Calculated properties

## wurtzite aluminium nitride, Ca<sub>Al</sub>-O<sub>N</sub>, charge +1, spin 1/2, about C1 symmetry, nucleus: Al with 4 N at 1.86 to 1.94 Å, 1.94 Å from the atom with the most spin
PBEsol on HSE06 geometries results
remark: the isotropic part lacks core polarization
isotropic ²⁷Al hyperfine coupling a: -14.9 MHz
axial ²⁷Al hyperfine coupling b (A∥ = a + 2b): 0.72 MHz

## sapphire (aluminium oxide), C<sub>O</sub>-Ga<sub>Al</sub>, charge +3, spin 1/2, about C1 symmetry, nucleus: Al with 5 O at 1.76 to 2.08 Å and 1 C at 2.16 Å, 2.16 Å from the atom with the most spin
r2SCAN on HSE06 geometries results
remark: the isotropic part lacks core polarization
isotropic ²⁷Al hyperfine coupling a: 28.0 MHz
axial ²⁷Al hyperfine coupling b (A∥ = a + 2b): 4.79 MHz

## monoclinic HfO2 [P21/c], Al on Hf's site next to interstitial Cu, charge +1, spin 1/2, about C1 symmetry, nucleus: Al with 5 O at 1.79 to 2.13 Å and 1 Cu at 2.49 Å, part of the defect, 2.49 Å from the atom with the most spin
PBEsol on HSE06 geometries results
remark: the isotropic part lacks core polarization
isotropic ²⁷Al hyperfine coupling a: -6.21 MHz
axial ²⁷Al hyperfine coupling b (A∥ = a + 2b): 0.66 MHz